With scalar-relativistic r2SCAN, we obtain for an isolated system of one neutral nitrogen atom and one neutral arsenic atom (best candidate found for the electronic ground state) an energy separation of the two lowest-lying electronic configurations found at an internuclear distance of 0.4 Å of 0.61 eV, an energy separation of the two lowest-lying electronic configurations found at an internuclear distance of 0.45 Å of 0.12 eV, an energy separation of the two lowest-lying electronic configurations found at an internuclear distance of 0.5 Å of 0.20 eV, an energy separation of the two lowest-lying electronic configurations found at an internuclear distance of 0.6 Å of 0.70 eV, an energy separation of the two lowest-lying electronic configurations found at an internuclear distance of 0.7 Å of 0.12 eV and an energy separation of the two lowest-lying electronic configurations found at an internuclear distance of 0.8 Å of 0.33 eV.

With scalar-relativistic r2SCAN, we obtain for an isolated pair of neutral Ne and Se atoms (lowest electronic state found) an energy separation of the two lowest-lying electronic configurations found at an internuclear distance of 0.5 Å of 0.40 eV, an energy separation of the two lowest-lying electronic configurations found at an internuclear distance of 1.8 Å of 0.42 eV, an energy separation of the two lowest-lying electronic configurations found at an internuclear distance of 2 Å of 0.44 eV, an energy separation of the two lowest-lying electronic configurations found at an internuclear distance of 2.2 Å of 0.74 eV, an energy separation of the two lowest-lying electronic configurations found at an internuclear distance of 2.4 Å of 0.42 eV and an energy separation of the two lowest-lying electronic configurations found at an internuclear distance of 2.6 Å of 0.24 eV.

With scalar-relativistic r2SCAN, we obtain for an isolated system of one neutral rubidium atom and one neutral molybdenum atom (best candidate found for the electronic ground state) an energy separation of the two lowest-lying electronic configurations found at an internuclear distance of 1.2 Å of 0.17 eV, an energy separation of the two lowest-lying electronic configurations found at an internuclear distance of 1.3 Å of 0.52 eV, an energy separation of the two lowest-lying electronic configurations found at an internuclear distance of 1.4 Å of 0.56 eV, an energy separation of the two lowest-lying electronic configurations found at an internuclear distance of 1.5 Å of 0.22 eV, an energy separation of the two lowest-lying electronic configurations found at an internuclear distance of 1.6 Å of 0.04 eV and an energy separation of the two lowest-lying electronic configurations found at an internuclear distance of 1.8 Å of 0.25 eV.

With scalar-relativistic r2SCAN, we obtain for an isolated pair of neutral Be and Ar atoms (lowest electronic state found) an energy separation of the two lowest-lying electronic configurations found at an internuclear distance of 0.07 Å of 0.02 eV, an energy separation of the two lowest-lying electronic configurations found at an internuclear distance of 0.1 Å of 0.67 eV, an energy separation of the two lowest-lying electronic configurations found at an internuclear distance of 0.125 Å of 0.59 eV, an energy separation of the two lowest-lying electronic configurations found at an internuclear distance of 0.2 Å of 0.73 eV, an energy separation of the two lowest-lying electronic configurations found at an internuclear distance of 0.25 Å of 0.05 eV and an energy separation of the two lowest-lying electronic configurations found at an internuclear distance of 0.3 Å of 0.56 eV.

Calculations on an isolated pair of neutral Ti and Sr atoms (lowest electronic state found) with scalar-relativistic r2SCAN yield an energy separation of the two lowest-lying electronic configurations found at an internuclear distance of 0.6 Å of 0.48 eV, an energy separation of the two lowest-lying electronic configurations found at an internuclear distance of 0.7 Å of 0.37 eV, an energy separation of the two lowest-lying electronic configurations found at an internuclear distance of 0.8 Å of 0.05 eV, an energy separation of the two lowest-lying electronic configurations found at an internuclear distance of 0.9 Å of 0.75 eV, an energy separation of the two lowest-lying electronic configurations found at an internuclear distance of 1 Å of 0.78 eV and an energy separation of the two lowest-lying electronic configurations found at an internuclear distance of 1.1 Å of 0.90 eV.

With scalar-relativistic r2SCAN, we obtain for an isolated system of one neutral nickel atom and one neutral palladium atom (best candidate found for the electronic ground state) an energy separation of the two lowest-lying electronic configurations found at an internuclear distance of 0.3 Å of 0.58 eV, an energy separation of the two lowest-lying electronic configurations found at an internuclear distance of 0.4 Å of 0.73 eV, an energy separation of the two lowest-lying electronic configurations found at an internuclear distance of 0.45 Å of 0.56 eV, an energy separation of the two lowest-lying electronic configurations found at an internuclear distance of 0.6 Å of 0.27 eV, an energy separation of the two lowest-lying electronic configurations found at an internuclear distance of 0.7 Å of 0.29 eV and an energy separation of the two lowest-lying electronic configurations found at an internuclear distance of 0.8 Å of 0.28 eV.

Calculations on an isolated pair of neutral Mg and Nb atoms (lowest electronic state found) with scalar-relativistic r2SCAN yield an energy separation of the two lowest-lying electronic configurations found at an internuclear distance of 1.5 Å of 0.09 eV, an energy separation of the two lowest-lying electronic configurations found at an internuclear distance of 1.6 Å of 0.22 eV, an energy separation of the two lowest-lying electronic configurations found at an internuclear distance of 1.8 Å of 0.67 eV, an energy separation of the two lowest-lying electronic configurations found at an internuclear distance of 2 Å of 0.76 eV, an energy separation of the two lowest-lying electronic configurations found at an internuclear distance of 2.2 Å of 0.51 eV and an energy separation of the two lowest-lying electronic configurations found at an internuclear distance of 2.4 Å of 0.24 eV.

With scalar-relativistic r2SCAN, we obtain for an isolated system of one neutral oxygen atom and one neutral manganese atom (best candidate found for the electronic ground state) an energy separation of the two lowest-lying electronic configurations found at an internuclear distance of 0.4 Å of 0.05 eV, an energy separation of the two lowest-lying electronic configurations found at an internuclear distance of 0.45 Å of 0.03 eV, an energy separation of the two lowest-lying electronic configurations found at an internuclear distance of 0.5 Å of 0.88 eV, an energy separation of the two lowest-lying electronic configurations found at an internuclear distance of 0.6 Å of 0.80 eV, an energy separation of the two lowest-lying electronic configurations found at an internuclear distance of 0.7 Å of 0.92 eV and an energy separation of the two lowest-lying electronic configurations found at an internuclear distance of 0.9 Å of 0.77 eV.